First-principles data

formula	space group	theory	volume [Å³ per atom]
orthorhombic CaSb2O(PO4)2	Pnma	r²SCAN	13.6
trigonal K3Fe2Cl9 (potassium iron chloride)	P-3m1	r2SCAN+U+rVV10	24.5
tetragonal SrRuIrSn2 intermetallic	P4/nmm	r²SCAN	22.4
tetragonal V2Pd9In intermetallic	P4/mmm	r²SCAN	15.0